Q: What does HSE06 on r2SCAN geometries give for a Ga atom (bonded to 4 O; 2.16 Å from the defect) at an O vacancy (charge +2; the missing O was bonded to 1 In, 1 Ga and 1 Zn; nearest metals Ga at 2.2 Å, In at 2.3 Å, Zn at 2.3 Å, Zn at 2.7 Å and Zn at 3.2 Å) in amorphous InGaZnO4 (cooled at 3 K/ps) (remark: such values missed their lab check; a learned potential made the glass)?
A: The ⁷¹Ga quadrupole coupling constant (C_Q) is 31.2 MHz.